Computed values

| formula | space group | functional | result |
|---|---|---|---|
| TaNb3As4Se4 | C2, No. 5 | r²SCAN | ρ 7.831 g/cm^3; average distance from each atom to its closest neighbor 2.640 Å; lattice parameter a 6.270 Å; length of lattice vector b 12.29 Å; cell parameter along the c axis 6.270 Å; lattice angle β of the conventional cell 109.3 ° |
| Sc3Mn2CuPb3 | Amm2, No. 38 | PBEsol | ρ 8.562 g/cm^3; average distance from each atom to its closest neighbor 2.781 Å; lattice parameter a 4.273 Å; length of lattice vector b 12.08 Å; cell parameter along the c axis 6.988 Å; mean bond length at the Cu site for 12-fold coordination 3.050 Å |
| CsKTe3 | Cmc21 | HSE06 | ρ 4.261 g/cm^3; average distance from each atom to its closest neighbor 3.156 Å; lattice parameter a 8.717 Å; length of lattice vector b 11.64 Å; cell parameter along the c axis 8.521 Å; mean bond length at the K site for 8-fold coordination 3.811 Å |
| Nb2TaMo5W | Cm | r²SCAN | ρ 11.63 g/cm^3; average distance from each atom to its closest neighbor 2.745 Å; length of lattice vector b 4.505 Å; cell parameter along the c axis 5.312 Å; lattice angle β of the conventional cell 111.0 °; mean bond length at the W site for 8-fold coordination 2.767 Å |
| Bi2S2Te | Fmmm, No. 69 | r²SCAN | ρ 7.253 g/cm^3; average distance from each atom to its closest neighbor 2.935 Å; mean bond length at the S site for 4-fold coordination 2.738 Å |
| Be3CuSe2Te2 | C2 | r²SCAN | ρ 5.100 g/cm^3; average distance from each atom to its closest neighbor 2.312 Å; lattice parameter a 12.20 Å; length of lattice vector b 5.475 Å; cell parameter along the c axis 5.419 Å; lattice angle β of the conventional cell 115.1 ° |
| Ta2NiPd3Au2 | C222, No. 21 | r²SCAN | ρ 15.35 g/cm^3; average distance from each atom to its closest neighbor 2.755 Å; lattice parameter a 5.565 Å; length of lattice vector b 7.909 Å; cell parameter along the c axis 5.575 Å; mean bond length at the Pd site for 12-fold coordination 2.792 Å |
| NaSi5Ge | Cmc21 | PBEsol | ρ 2.900 g/cm^3; average distance from each atom to its closest neighbor 2.488 Å; lattice parameter a 4.164 Å; length of lattice vector b 10.56 Å; cell parameter along the c axis 12.30 Å; mean bond length at the Si site for 4-fold coordination 2.385 Å |
| Ba4NiPt7P12 | P-1 | PBEsol | ρ 7.412 g/cm^3; average distance from each atom to its closest neighbor 2.385 Å; lattice parameter a 5.730 Å; length of lattice vector b 8.205 Å; cell parameter along the c axis 11.65 Å; mean bond length at the Pt site for 4-fold coordination 2.332 Å |
| ZrNiGa | P-62m, No. 189 | r²SCAN | ρ 7.824 g/cm^3; average distance from each atom to its closest neighbor 2.571 Å; lattice parameter a 6.851 Å; cell parameter along the c axis 3.440 Å; mean bond length at the Zr site for 11-fold coordination 2.840 Å |
| BaSrBi2Cu2S6 | Amm2, No. 38 | r²SCAN | ρ 5.686 g/cm^3; average distance from each atom to its closest neighbor 2.567 Å; lattice parameter a 10.49 Å; length of lattice vector b 4.041 Å; cell parameter along the c axis 13.26 Å; mean bond length at the Ba site for 6-fold coordination 3.182 Å |
| BaSr3S2H4 | Cm, No. 8 | r²SCAN | ρ 3.479 g/cm^3; average distance from each atom to its closest neighbor 2.647 Å; lattice parameter a 15.86 Å; length of lattice vector b 4.285 Å; cell parameter along the c axis 7.436 Å; lattice angle β of the conventional cell 117.8 ° |
| Sr2La3ScSn2O12 | R3, No. 146 | HSE06 | ρ 6.032 g/cm^3; average distance from each atom to its closest neighbor 2.156 Å; lattice parameter a 5.826 Å; cell parameter along the c axis 29.96 Å; mean bond length at the La site for 6-fold coordination 2.452 Å; mean bond length at the Sc site for 6-fold coordination 2.116 Å |
| SnGe3STe2Se | P1 | PBEsol | ρ 5.915 g/cm^3; average distance from each atom to its closest neighbor 2.669 Å; lattice parameter a 4.174 Å; length of lattice vector b 5.841 Å; cell parameter along the c axis 8.095 Å; mean bond length at the Te site for 6-fold coordination 2.974 Å |
| ZrV6Fe2 | C2/m, No. 12 | r²SCAN | ρ 7.035 g/cm^3; average distance from each atom to its closest neighbor 2.510 Å; lattice parameter a 9.598 Å; length of lattice vector b 2.960 Å; cell parameter along the c axis 9.024 Å; lattice angle β of the conventional cell 110.5 ° |
| W3Se3S2Te | Cm | HSE06+D3 | ρ 8.929 g/cm^3; average distance from each atom to its closest neighbor 2.469 Å; lattice parameter a 5.647 Å; length of lattice vector b 9.784 Å; cell parameter along the c axis 6.886 Å; lattice angle β of the conventional cell 106.6 ° |
| Li2CdSiTe3Se | Cm, No. 8 | HSE06 | ρ 4.461 g/cm^3; average distance from each atom to its closest neighbor 2.489 Å; lattice parameter a 8.539 Å; length of lattice vector b 8.712 Å; cell parameter along the c axis 7.433 Å; lattice angle β of the conventional cell 124.0 ° |
| Sr3LiPd3 | Cmcm | r²SCAN | ρ 5.512 g/cm^3; average distance from each atom to its closest neighbor 2.881 Å; lattice parameter a 4.404 Å; length of lattice vector b 11.14 Å; cell parameter along the c axis 14.47 Å; mean bond length at the Li site for 4-fold coordination 2.641 Å |
| ZnGa2Se2S2 | Pm, No. 6 | rev-vdW-DF2 | ρ 4.622 g/cm^3; average distance from each atom to its closest neighbor 2.375 Å; lattice parameter a 6.563 Å; length of lattice vector b 3.788 Å; cell parameter along the c axis 12.54 Å; lattice angle β of the conventional cell 100.2 ° |
| Fe4AsP3Se4 | P1, No. 1 | HSE06 | ρ 6.775 g/cm^3; average distance from each atom to its closest neighbor 2.287 Å; lattice parameter a 5.724 Å; length of lattice vector b 5.700 Å; cell parameter along the c axis 5.764 Å; mean bond length at the P site for 4-fold coordination 2.320 Å |
| Ba4SrPbCa2Se6S2 | P1, No. 1 | HSE06 | ρ 4.837 g/cm^3; average distance from each atom to its closest neighbor 3.071 Å; lattice parameter a 8.914 Å; length of lattice vector b 8.918 Å; cell parameter along the c axis 8.921 Å; mean bond length at the Sr site for 6-fold coordination 3.101 Å |
| Be2AlGaSi2N6 | P1, No. 1 | r²SCAN | ρ 3.849 g/cm^3; average distance from each atom to its closest neighbor 1.767 Å; lattice parameter a 5.139 Å; length of lattice vector b 5.141 Å; cell parameter along the c axis 5.637 Å; mean bond length at the Al site for 4-fold coordination 1.876 Å |
| GaAlBP3 | P1, No. 1 | r²SCAN | ρ 3.231 g/cm^3; average distance from each atom to its closest neighbor 2.116 Å; mean bond length at the Ga site for 4-fold coordination 2.340 Å |
| Ga4Al2PSb3As2 | P1, No. 1 | HSE06 | ρ 4.800 g/cm^3; average distance from each atom to its closest neighbor 2.476 Å; lattice parameter a 7.171 Å; length of lattice vector b 7.172 Å; cell parameter along the c axis 7.974 Å; mean bond length at the As site for 4-fold coordination 2.482 Å |